{"compound": "Ni2In-type MnCoSi", "system": "at the lattice parameters of MnCoGe", "method": "SCAN", "magnetic moment [μB/atom]": 1.35}
{"compound": "LiFe6Ge4 (lithium iron germanide)", "space_group": "R-3m", "system": "biaxial ε∥ = -0.75%, (0001) plane", "method": "PBEsol", "magnetic moment [μB/atom]": 0.84}
{"compound": "Fe3CoB4", "space_group": "Pm", "method": "LDA", "magnetic moment [μB/atom]": 0.43}
{"compound": "FeCo3PdNi3 intermetallic", "space_group": "P-4m2", "system": "+2.4% [001] uniaxial strain", "method": "WC", "magnetic moment [μB/atom]": 1.21}
{"compound": "Li2CrF6 (lithium chromium fluoride)", "space_group": "P4_2/mnm", "system": "ε = +1% along [001], all other strain components zero", "method": "PBEsol", "magnetic moment [μB/atom]": 0.22}
{"compound": "MnPtAs", "space_group": "F-43m", "system": "spins ferromagnetic", "method": "LDA", "magnetic moment [μB/atom]": 1.33}
{"compound": "NaTlNiO2 (sodium thallium nickel oxide)", "space_group": "P2_1/c", "method": "PBE+U", "magnetic moment [μB/atom]": 0.00}
{"compound": "Mn2SiB", "space_group": "Pmn2_1", "system": "at the lattice parameters of Mn2GaB", "method": "PBEsol", "magnetic moment [μB/atom]": 0.85}
{"compound": "Fe3NiB2", "space_group": "Fmm2", "system": "+2.4% shear strain between [100] and [010]", "method": "PBE", "magnetic moment [μB/atom]": 1.05}
{"compound": "AgMnTlO3", "space_group": "Pnma", "method": "r²SCAN", "magnetic moment [μB/atom]": 0.50}
{"compound": "V3SbO6", "space_group": "R3", "method": "PBE+U", "magnetic moment [μB/atom]": 0.20}
{"compound": "CoFe intermetallic", "space_group": "P-6m2", "system": "biaxial ε∥ = -0.5%, (0001) plane", "expt.": "unstrained CoFe (phase not stated): saturation moment per atom = 2.4 μB (293 K)", "method": "WC", "magnetic moment [μB/atom]": 1.96}